{"compound": "tetragonal Ga2MgY2 (100)", "space_group": "P4/mbm", "system": "d_slab = 14.6 Å", "method": "GGA-PBEsol", "vacuum work function [eV]": 3.3}
{"compound": "iron monosilicide", "system": "thin (110)-oriented layer, approx. thickness 14 Å, Ru instead of the outermost Fe", "method": "HSE", "remark": "doubtful", "vacuum work function [eV]": 5.0}